Computed values

HSE06 on r2SCAN geometries predicts that a Zn atom (bonded to 5 O; 2.60 Å from the defect) at interstitial H (charge +1; as a hydroxyl; nearest metals Zn at 2.5 Å, Zn at 2.6 Å, In at 2.7 Å, Zn at 2.9 Å and Zn at 3.0 Å) in amorphous InGaZnO4 generated with a cooling rate of 3 K/ps (remark: such values missed their lab check; a learned potential made the glass) has a ⁶⁷Zn NMR quadrupolar coupling parameter C_Q of 7.5 MHz.